Simulation summary

Crystal  Symmetry  System  Functional  Remark  Effective mass of electrons [m₀]
Cs4BiSbO5  Cm  -  HSE06  doubtful: two programs disagree under PBEsol  1.28
Al2InP2As  I-4m2, tetragonal  -  BEEF-vdW  doubtful  0.35
CdZn7Hg2S4Se6  Cm, monoclinic  -  PBEsol  -  0.07
SnH2F2  P21  sheet, 2 layers  r2SCAN-L  doubtful  1.95
Hf3Ba2O8  C2/m, monoclinic  -  PBEsol  -  0.71
YbLaSe2S  Cmc2_1, orthorhombic  -  PBEsol  -  0.54
Sn2Pb4S2TeSe3  Amm2, orthorhombic  -  PBEsol  doubtful: the gap is so narrow that the bands may be inverted  0.30
PbZr2Ba3O9  P-3m1, trigonal  -  r2SCAN  -  0.65
RaLi2SiS4  I-42m, tetragonal  -  N12  -  0.48
CuLiHPS4  P1, triclinic  -  LDA  doubtful  0.70
NbAlSc2O7  Cm, monoclinic  -  LDA  -  2.90
K2CsBr3  P-3m1, trigonal  -  r2SCAN+rVV10  -  0.39
lithium indium telluride  Pnnm, orthorhombic  -  PBEsol  doubtful: the gap is so narrow that the bands may be inverted  0.45
Mo2SeTe3  Cm  sheet, 1 layer  HISS  -  0.51
GaAl3Ba2Se8  Pm, monoclinic  -  LDA  -  0.52
AgNCS  P21/m  -  vdW-DF2  -  0.76
SrBaH2Br4  Pm, monoclinic  -  PBEsol  -  0.68
LaTlSeTe  R3m  -  HSE12s+SOC  -  0.77
HfCa6Se5S3  Fmm2, orthorhombic  -  AK13  -  0.98
Bi2Al2Pt4Zr3Hf  C2, monoclinic  -  r2SCAN  -  0.71
SnSr2Ba3S6  C2, monoclinic  -  r2SCAN  doubtful  0.47
Ga5AlTe6  Cm, monoclinic  -  r2SCAN+D3(BJ)  doubtful  0.26
CaZnW2O8  I-4  -  r2SCAN  -  1.02
AuAgCs2Cl2F4  Fmmm, orthorhombic  -  HSE06  -  0.64
K5H4F  Immm  -  HISS  -  0.63
Sn2SiSe3S  Cm, monoclinic  -  HSE06  -  0.58
Al4InP2As3  Cm, monoclinic  -  r2SCAN  doubtful  0.33
Ga2S2Te  Cc  -  r2SCAN  -  0.30
strontium magnesium pyrophosphate  C2, monoclinic  -  PBEsol  -  0.46
LiZnCl3  Cmc21  sheet, 1 layer  LDA  -  0.51
Ga3InSe4Te4  P1, triclinic  -  r2SCAN  -  0.25
lithium orthovanadate  P2/c, monoclinic  -  r2SCAN  -  3.38